| Formula | Case | Method | Remark | Size of the vacuum-level shift from one face to the other [eV] |
|---|---|---|---|---|
| unsupported (111) nanosheet comprising 5 cationic layers of c-HfO2 (Fm-3m) | with 2 H2O taken up on each face per 44 Å² cell | r2SCAN on r2SCAN+rVV10 geometries | not checked against measurements; the film left that phase as it relaxed, and what it became depends on the search; sensitive to the arrangement of H | 0.00 |
| m-Hf0.5Zr0.5O2 (001) slab in vacuum (P21/c, 8 cation layers) | Hf and Zr in alternate planes, with 2 H2O taken up on each face per 27 Å² cell | LDA on r2SCAN+rVV10 geometries | not checked against measurements; sensitive to the arrangement of H | 0.28 |
| free-standing (010) slab of antipolar orthorhombic (Pbca) ZrO2 with 6 cation layers | indexed on a 10.1 × 5.3 × 5.1 Å cell, with 5 H2O taken up on each face per 51 Å² cell | LDA on r2SCAN+rVV10 geometries | not checked against measurements; some molecules are loosely bound and turn easily; sensitive to the arrangement of H | 0.01 |